When NaWO3(OH)·H2O [P2_1] is calculated with r2SCAN+rVV10, the density is 5.01 g/cm³, the energy above competing phases is 35 meV/atom and the cohesive energy is 4.82 eV/atom.
When GaZrS3 [R3m] is calculated with r2SCAN+rVV10, the volume is 22.3 Å³/atom.
When MgBCH [Pmn2_1] is calculated with r²SCAN, the computed band gap is 1.88 eV.
When PbLaAgCl6 [P3] is calculated with r2SCAN+rVV10 (remark: without LO-TO splitting), the highest zone-center phonon frequency is 242 cm-1.
We ran r2SCAN+rVV10 on ZrSn2S6 [C2/m] and found that its net magnetic moment is 0.00 μB/atom.
We ran r2SCAN+rVV10 on BaMg2Se3 [Immm] and found that its volume is 26.1 Å³/atom.
We ran r²SCAN on Zr5Ge3B [P-1] and found that its volume is 18.3 Å³/atom.
When KBeB3O6 [R3] is calculated with HSE06, the computed band gap is 7.26 eV.
We ran GGA-PBEsol on SrIn6Al [Fm-3m] (wavelength: 532, thickness: 10) and found that its least plasma energy over polarisations is 6.96 eV, its reflectance at 532 nm is 87 %, its plasmonic quality −ε1/ε2 at 532 nm is 2.49, its lightness L* is 95, its redness a* is 0.00 and its yellowness b* is 1.
We ran r²SCAN on Cr2B3 [Cmcm] and found that its density is 5.63 g/cm³, its energy above competing phases is 11 meV/atom, its cohesive energy is 5.48 eV/atom and its states at Fermi level is 0.45 per eV per atom. When it is measured, the density is 5.6 g/cm³ (orthorhombic).
When MgHg2 [I4/mmm] is calculated with GGA-PBE, the formation energy is -0.14 eV/atom. In the lab, it shows a formation enthalpy of -60.5 kJ/mol (298 K, Knudsen effusion mass spectrometry).
When AgHg2SbF6 [P-31m] is calculated with r2SCAN+rVV10, the formation energy is -1.82 eV/atom.